compound  symmetry  case  functional  result
UN2O4Br4  P-1  -  r2SCAN+D3(BJ)  longest N–neighbour distance in the first coordination sphere 1.102 Å
C2Cl4N3P  Cmcm  at 0.5 GPa  HSE06+D3  longest N–neighbour distance in the first coordination sphere 1.331 Å; volume change -5.100 %
InB3N4  Amm2  -  hybrid DFT (HSE06)  longest N–neighbour distance in the first coordination sphere 1.503 Å
C10H7F2N3O  P-1  P = 1 GPa  HSE06+D3  longest N–neighbour distance in the first coordination sphere 1.433 Å; volume change -6.180 %
In5N2Sb3  Imm2  -0.8% uniaxial strain along [010]  DFT (r2SCAN)  longest N–neighbour distance in the first coordination sphere 2.235 Å; mean ε_trans 0.384 %
C14H8N2Se3  Pca21  P = 4 GPa  HSE06+D3  longest N–neighbour distance in the first coordination sphere 1.323 Å; volume change -17.95 %
C4H4N6S2  C2/c  at 8 GPa  r2SCAN+D3(BJ)  longest N–neighbour distance in the first coordination sphere 1.356 Å; volume change -21.64 %
nitrogen  C2/c  P = 6 GPa  HSE06+D3  longest N–neighbour distance in the first coordination sphere 1.100 Å; volume change -34.58 %
C18H10Cl2N2O4  P21/c  at 1.5 GPa  r2SCAN+D3(BJ)  longest N–neighbour distance in the first coordination sphere 1.082 Å; volume change -7.628 %
C2 N5 Nb7  Immm  under biaxial strain of -2% in the (010) plane  DFT (r2SCAN)  longest N–neighbour distance in the first coordination sphere 2.228 Å; out-of-plane strain ε⊥ for the (010) orientation 1.046 %
C2H9N4O4P  Cc  at 1 GPa  HSE06+D3  longest N–neighbour distance in the first coordination sphere 1.034 Å; volume change -4.787 %
C4H6I2N2Zn  Cmcm  P = 2 GPa  HSE06+D3  longest N–neighbour distance in the first coordination sphere 1.148 Å; volume change -14.86 %